Computed values

formula; space group; theory; mean electron effective mass [m_e]
PbCd4SeTe4; R3m; PBEsol+D3(BJ); 0.27